## near-interface Si dangling bond with three Si back-bonds at HfO<sub>2</sub>/Si(001), 0.7 Å into the Si from interface 2, the lower (001) face of Si against HfO2, total charge 0, reaction: Si• + H2 → Si-H + H
r²SCAN+rVV10 results
remark: one path at one site in one model; the released atom ends up bonded, not free; the same calculation in HSE06 missed its lab check
forward activation energy: 0.91 eV
activation energy for the reverse reaction, E<sub>a</sub>,r: 0.95 eV
reaction energy ΔE<sub>r</sub> (E<sub>FS</sub> − E<sub>IS</sub>): -0.04 eV

## a Ge dangling bond (backed by two Ge and one O) near the interface of GeO2 on Ge(001), 0.9 Å into the Ge from interface 1, total charge 0, reaction: Ge• + H2 → Ge-H + H
HISS results
remark: one path at one site in one model; the released atom ends up bonded, not free; not checked against measurements
forward activation energy: 1.30 eV

## regular bond between two silicon atoms near the Si(001)/Si<sub>4</sub>O<sub>5</sub>N<sub>2</sub> interface, 0.1 Å into the amorphous Si4O5N2 from interface 2, total charge 0, reaction: Si-Si + HF → Si-F + H-Si
r²SCAN+rVV10 results
remark: one path at one site in one model; the reactants have a lower arrangement; not checked against measurements
forward activation energy: 1.41 eV
reaction energy ΔE<sub>r</sub> (E<sub>FS</sub> − E<sub>IS</sub>): 0.38 eV

## a Si dangling bond (backed by three N) near the interface of Si3N4 on the polar faces of GaN, 1.0 Å into the amorphous Si3N4 from interface 2, the N face, (000-1), of GaN against Si3N4, total charge 0, reaction: Si-H + H2O → Si-OH + H2
HSE06 results
remark: one path at one site in one model; not checked against measurements
forward activation energy: 1.88 eV
activation energy for the reverse reaction, E<sub>a</sub>,r: 1.50 eV
reaction energy ΔE<sub>r</sub> (E<sub>FS</sub> − E<sub>IS</sub>): 0.37 eV

## trivalent Si center back-bonded to two N atoms and one O atom near the Si(001)/Si<sub>2</sub>N<sub>2</sub>O interface, 3.4 Å into the amorphous Si2N2O from interface 2, total charge 0, reaction: Si-H + H2O → Si-OH + H2
HISS results
remark: one path at one site in one model; not checked against measurements
forward activation energy: 2.06 eV
activation energy for the reverse reaction, E<sub>a</sub>,r: 2.55 eV
reaction energy ΔE<sub>r</sub> (E<sub>FS</sub> − E<sub>IS</sub>): -0.49 eV

## Si dangling bond back-bonded to three O atoms near the Si(001)/SiO<sub>2</sub> interface, model 3, 3.6 Å into the amorphous SiO2 from interface 2, total charge +1, reaction: Si-H + H on an anion → bare Si + H2
r2SCAN results
remark: one path at one site in one model; the same calculation in HSE06 missed its lab check
forward activation energy: 0.65 eV
activation energy for the reverse reaction, E<sub>a</sub>,r: 0.31 eV
reaction energy ΔE<sub>r</sub> (E<sub>FS</sub> − E<sub>IS</sub>): 0.34 eV

## an O vacancy near the interface of amorphous SiO2 on amorphous InGaZnO4, 2.2 Å into the amorphous InGaZnO4 from interface 2, total charge 0, reaction: the O vacancy + H2 → 2 H on its cations
r2SCAN results
remark: one path at one site in one model; an end point may not be fully relaxed; not checked against measurements
forward activation energy: 0.86 eV

## SiO<sub>2</sub> on pseudomorphic Si<sub>0.75</sub>Ge<sub>0.25</sub>(110) with the in-plane lattice constant of Si, Si dangling bond (backed by three Si, a centre of the Pb family) near the interface, 0.7 Å into the Si0.75Ge0.25 from interface 2, total charge 0, reaction: Si• + H2 → Si-H + H
HISS results
remark: one path at one site in one model; the released atom ends up bonded, not free; the same calculation in HSE06 missed its lab check
forward activation energy: 1.09 eV
activation energy for the reverse reaction, E<sub>a</sub>,r: 0.56 eV
reaction energy ΔE<sub>r</sub> (E<sub>FS</sub> − E<sub>IS</sub>): 0.54 eV

## near-interface Si dangling bond with three Si back-bonds at Al<sub>2</sub>O<sub>3</sub>/Si(001), 0.9 Å into the Si from interface 1, the upper (001) face of Si against Al2O3, total charge +1, reaction: Si-H + H in a bond of the channel → bare Si + H2
r2SCAN results
remark: one path at one site in one model; an end point may not be fully relaxed; more than one step, with one saddle converged; the path dips below its start; the same calculation in HSE06 missed its lab check
forward activation energy: 0.34 eV

## Si_2O≡Si dangling bond near the interface in Si(001)/SiO<sub>2</sub>/HfO<sub>2</sub>, 0.5 Å into the Si from interface 4, the lower (001) face of Si against SiO2, total charge 0, reaction: Si-H + H2O → Si-OH + H2
RPBE results
remark: one path at one site in one model; more than one step, with one saddle converged; not checked against measurements
forward activation energy: 2.26 eV

## V_O defect in the interface region of a-HfO<sub>2</sub> on a-InGa<sub>3</sub>Zn<sub>2</sub>O<sub>8</sub>, 2.5 Å into the amorphous InGa3Zn2O8 from interface 1, total charge 0, reaction: the O vacancy + H2 → 2 H on its cations
r²SCAN+rVV10 results
remark: one path at one site in one model; not checked against measurements
forward activation energy: 1.45 eV
activation energy for the reverse reaction, E<sub>a</sub>,r: 1.38 eV
reaction energy ΔE<sub>r</sub> (E<sub>FS</sub> − E<sub>IS</sub>): 0.07 eV

## near-interface dangling-bond defect on a Si atom bonded to three O atoms, in SiO<sub>2</sub> on the polar (0001)/(000-1) surfaces of 4H-SiC, 4.6 Å into the amorphous SiO2 from interface 1, the Si face, (0001), of 4H-SiC against SiO2, total charge 0, reaction: Si-Cl + H2O → Si-OH + HCl
r2SCAN results
remark: one path at one site in one model; an end point may not be fully relaxed; a higher saddle may be missing; not checked against measurements
forward activation energy: 1.32 eV